DFT results

Cs2ZnSi (Cmcm), -3% biaxial strain in the (001) plane, other dimensions held | BEEF-vdW | me* 0.48 m_e
Pb3S2Te (P63mc) | LDA | me* 1.52 m_e
CsRb2IrO4 (I-4m2) | SCAN+rVV10 | me* 1.33 m_e
pyrite-type SiN2 | r2SCAN | me* 0.64 m_e
Mo3WTe8 (Imm2), +1.5% biaxial strain in the (010) plane | MS2 | me* 0.73 m_e
CsSe3 (P-1) | vdW-DF2 | me* 1.10 m_e
Sr4Sn3O10 (I4/mmm) | r2SCAN+rVV10 | me* 0.32 m_e
WMoS3Se, ultrathin sheet, +1% uniaxial strain in its plane, at right angles to a shortest lattice vector | HISS | me* 0.32 m_e
ZnCu2SiTe3S (Pc) | mBJ | me* 0.22 m_e
InAl2Sb3 (Imm2), +2.25% shear strain between [010] and [100] | LDA | me* 0.04 m_e
Rb4AgI5 (Immm) | PBEsol | me* 0.36 m_e
C7Cl5N (Pc) | HSEsol (remark: doubtful) | me* 3.12 m_e
FrCrS2 (R-3m) | HSE06 | me* 0.44 m_e
LaLuGeN2O2 (P3m1) | r2SCAN | me* 0.55 m_e
V2WO8 (Cmm2), -1% biaxial strain in the (001) plane | PBEsol | me* 0.73 m_e
SrMgO4 (C2), +1.5% biaxial strain in the (100) plane, other dimensions held | r2SCAN | me* 1.41 m_e
chalcopyrite silver thioaluminate, +1.5% shear strain between [110] and [001] | PBEsol+D3(BJ) | me* 0.21 m_e
BaSr3Zr4O12 (P-42m), +0.5% biaxial strain in the (001) plane | r2SCAN | me* 0.66 m_e
SiSn (I-4), -0.8% biaxial strain in the (001) plane | PBEsol | me* 0.25 m_e
GaAl2B2P5 (R3m) | r2SCAN | me* 0.39 m_e
Hg2Be3Se3Te2 (Cm) | PBEsol | me* 0.11 m_e
Pb3Cd2S5 (I4/mmm) | r2SCAN+rVV10 | me* 0.26 m_e
rutile tin(IV) oxide, +1.5% biaxial strain in the (100) plane | PBEsol | me* 0.17 m_e; vs lab value: unstrained SnO2 (P42/mnm): electron mass 0.3 m_e (density-of-states)
BaSbAsO6 (P312) | LDA | me* 0.43 m_e